{"formula": "extra K atom in amorphous sp²-bonded BN", "case": "charge +1, mean over cells' lowest sites", "xc": "r2SCAN meta-GGA", "remark": "the glass is a bond-switching model; the guest binds to a flaw of the glass in some cells", "net Bader charge of K [e]": 0.87, "spin moment of the whole cell (N↑ − N↓) [Bohr magnetons]": 0}
{"formula": "single extra K atom in B- and P-containing silicate glass (BPSG) with 3 B and 2 P per 14 Si", "case": "charge +1, mean over cells", "xc": "r2SCAN meta-GGA", "remark": "the glass is a bond-switching model", "K Bader charge, transition-state configuration of migration [e]": 0.89, "total spin moment at the transition state (TS) of the hop [Bohr magnetons]": 0, "distance from K to its nearest atom at the transition state of migration [Å]": 2.48, "saddle-point strain energy of the amorphous network during migration [eV]": 0.86}
{"formula": "K interstitial in a-Al2O3", "case": "charge +1, mean over cells", "xc": "r2SCAN meta-GGA", "remark": "a learned potential made the glass", "K Bader charge, transition-state configuration of migration [e]": 0.78, "total spin moment at the transition state (TS) of the hop [Bohr magnetons]": 0, "distance from K to its nearest atom at the transition state of migration [Å]": 2.30, "saddle-point strain energy of the amorphous network during migration [eV]": 3.52}
{"formula": "one potassium atom on an unsupported, defect-free monolayer of 1T-HfSe2", "case": "where it lands", "xc": "r2SCAN+rVV10", "net Bader charge of K [e]": 0.89, "minimum K–Se separation [Å]": 3.17}
{"formula": "K interstitial in a-Ga2O3", "case": "charge +1, mean over cells' lowest sites", "xc": "r2SCAN meta-GGA", "remark": "a learned potential made the glass", "net Bader charge of K [e]": 0.85, "spin moment of the whole cell (N↑ − N↓) [Bohr magnetons]": 0}
{"formula": "one K atom on free-standing monolayer 1H-MoS2 with one S vacancy in the upper face", "case": "where it lands from below", "xc": "r2SCAN+rVV10", "net Bader charge of K [e]": 0.90, "Hirshfeld-partitioned spin magnetization on K [Bohr magnetons]": 0.00, "spin moment of the whole cell (N↑ − N↓) [Bohr magnetons]": 1, "minimum K–S separation [Å]": 3.08}